Within HSE06, Au on the Hf site in baddeleyite-type hafnium oxide (charge +2, spin 1/2, about C1 symmetry, nucleus: O with 4 Hf at 2.15 to 2.24 Å, 2.52 Å from the atom with the most spin) is found to have a Np↑ − Np↓ in the atom's PAW sphere of 0.024 electrons.

Within HSE06, N on O's site in beta-Ga2O3 in C2/m (charge 0, spin 1/2, on the O site with 3 Ga at a mean 1.87 Å, about Cs symmetry, nucleus: N with 3 Ga at 1.88 to 1.96 Å, part of the defect and with the most spin) is found to have a Np↑ − Np↓ in the atom's PAW sphere of 0.574 electrons.

B on Si's site next to Ge on Si's site in α-quartz SiO2 in P3221 (charge +1, spin 1, about C1 symmetry, nucleus: O with 1 B at 1.43 Å and 1 Ge at 1.79 Å, 2.49 Å from the atom with the most spin) was studied in HSE06 (remark: HSE06, which gave the structure, may spread the hole too far), where its Np↑ − Np↓ in the atom's PAW sphere equals 0.368 electrons.

Within HSE06, F on O's site next to a vacancy of Si in Si2N2O in Cmc21 (charge -1, spin 1, about C1 symmetry, nucleus: N with 2 Si at 1.64 to 1.65 Å, 3.1 Å from the atom with the most spin) is found to have a Np↑ − Np↓ in the atom's PAW sphere of 0.108 electrons.

Within HSE06, O on P's site in zinc-blende GaP in F-43m (charge 0, spin 1/2, about C3v symmetry, nucleus: O with 3 Ga at 2.00 Å, part of the defect, 2.9 Å from the atom with the most spin) is found to have a Np↑ − Np↓ in the atom's PAW sphere of 0.029 electrons.

A native O interstitial paired with Hf on the In site in IGZO in P2/m (Ga and Zn ordered in rows, charge 0, spin 1/2, on the In site with 6 O at a mean 2.19 Å, about Cs symmetry, nucleus: O with 1 Zn at 1.98 Å and 3 In at 2.09 to 2.21 Å, 2.51 Å from the atom with the most spin, mean of 2 alike) was studied in HSE06 (remark: this charge is never the stable one), where its Np↑ − Np↓ in the atom's PAW sphere equals 0.024 electrons.

Within HSE06, C on the O site in rock-salt magnesium oxide (charge 0, spin 1, about D3d symmetry, nucleus: O with 6 Mg at 2.10 to 2.14 Å, 2.97 Å from the atom with the most spin, mean of 6 alike) is found to have a Np↑ − Np↓ in the atom's PAW sphere of 0.031 electrons.

Within HSE06, interstitial O in monoclinic ZrO2 in P21/c (charge -1, spin 1/2, about C1 symmetry, nucleus: O with 2 O at 2.04 to 2.32 Å and 3 Zr at 2.11 to 2.36 Å, part of the defect and with the most spin) (remark: this charge is never the stable one) is found to have a Np↑ − Np↓ in the atom's PAW sphere of 0.516 electrons.

A Zn monovacancy paired with Cu on the Zn site in wurtzite zinc oxide in P63mc (charge 0, spin 3/2, about C1 symmetry, nucleus: O with 3 Zn at 2.00 to 2.01 Å, 3.89 Å from the atom with the most spin) was studied in HSE06 (remark: sensitive to the k-mesh), where its Np↑ − Np↓ in the atom's PAW sphere equals 0.682 electrons.

Within HSE06, N on the O site in zircon-type hafnium silicate (charge +3, spin 1, about C1 symmetry, nucleus: O with 1 Si at 1.63 Å and 2 Hf at 2.14 to 2.26 Å, 2.5 Å from the atom with the most spin) (remark: this charge is never the stable one; a lower, rearranged state exists) is found to have a Np↑ − Np↓ in the atom's PAW sphere of 0.046 electrons.

Within HSE06, an Al monovacancy paired with Si on the Al site in sapphire (alumina) (charge +1, spin 3/2, about C3 symmetry, nucleus: O with 4 Al at 1.85 to 2.03 Å, 2.74 Å from the atom with the most spin, mean of 3 alike) (remark: the ground state is unsure) is found to have a Np↑ − Np↓ in the atom's PAW sphere of 0.018 electrons.

A Ti monovacancy in anatase (titanium dioxide) (charge 0, spin 1, about C1 symmetry, nucleus: O with 1 O at 1.21 Å, part of the defect and with the most spin) was studied in HSE06 (remark: the state is in doubt), where its Np↑ − Np↓ in the atom's PAW sphere equals 0.850 electrons.